DFT results

L10 AgAu (space group P4/mmm, No. 123)
functional: MACE-MPA-0 (machine-learned potential)
incompressibility: 103 GPa